Crystal, Symmetry, System, Theory, Remark, Substitutional energy [eV]
Zn5S2Te3, I-4m2, "gallium on the zinc site (Ga_Zn) (next to 4 S), substitution level 1/15", r²SCAN+D3(BJ)-ATM, -, 1.61
CoPt4Ni4, I4/mmm, "Ag substituting for Ni, 1 in 12", OFR2, doubtful: it includes the strain energy of another functional's geometry, 0.74
Hf3VS8, P2/m, "tantalum on the hafnium site (Ta_Hf) (site 1 of 3), substitution level 1/6", PET-OMat-S (machine-learned potential), doubtful: it includes the strain energy of another functional's geometry, 1.64
Sn3Ge2, Cm, "In substituting for Sn (site 6 of 6), 1 in 18", r2SCAN meta-GGA, -, -0.13
open-framework Si (Si24), Cmcm, "substitutional zinc (Zn_Si) (site 1 of 3), substitution level 1/60", r²SCAN+rVV10, doubtful, 2.00
Ca2YCu2, P4/mbm, "manganese on the copper site (Mn_Cu), substitution level 1/12", PET-OMat-S (machine-learned potential), -, 1.29
chalcopyrite CuBS2, -, "antimony on the boron site (Sb_B), substitution level 1/8", MACE-MPA-0 (machine-learned potential), -, 2.36
PtIn6, P4/mmm, "cobalt on the platinum site (Co_Pt), substitution level 1/4", DFT (PBEsol), -, 1.44
In3AlAs2Sb2, Pmm2, "silicon on the arsenic site (Si_As) (next to 4 In), substitution level 1/8", HSE06 hybrid DFT, doubtful: it includes the strain energy of another functional's geometry, 1.74
HgZn3Se3Te, P3m1, "bromine on the tellurium site (Br_Te), substitution level 1/4", HSE06 hybrid DFT, doubtful: it includes the strain energy of another functional's geometry, 0.06
β-MoGe2, I4/mmm, "Si substituting for Ge, 1 in 18", r2SCAN meta-GGA, -, -0.43
Zr2Ti3Si4, P21/c, "indium on the silicon site (In_Si) (next to 1 Si, 5 Ti and 3 Zr), substitution level 1/16", SevenNet-0 (machine-learned potential), -, 2.31
BaIrO3, C2/c, "As substituting for O (site 5 of 5), 1 in 18", SevenNet-0 (machine-learned potential), -, 3.80
NbPd3Zn2, P4/mmm, "titanium on the niobium site (Ti_Nb), substitution level 1/4", DFT (PBEsol), -, -0.40
Sr2Pt4GaAl3, C222, "lanthanum on the strontium site (La_Sr), substitution level 1/6", vdW-DF-C09, doubtful: it includes the strain energy of another functional's geometry, -0.32
Ba2LaRuO6, P-1, "Sr substituting for La, 1 in 4", DFT (PBEsol), not the ground state, 2.47